Crystal & Theory & Remark & 0 K thermochemical threshold energy [eV] \\
\hline
the gas-phase dissociative electron attachment e⁻ + Co(CO)(NO) → Co(CO) + NO⁻ & CCSD(T)//ωB97X-D3(BJ) & not checked against measurements; some of this molecule's thresholds have a large triples correction & 2.06 \\
gas-phase dissociative electron attachment e⁻ + TiCp(NMe2)3 → Ti(NMe2)3⁻ + Cp & ωB97M-V//ωB97X-D3(BJ) & not checked against measurements; a ground state's spin is unsure & 3.23 \\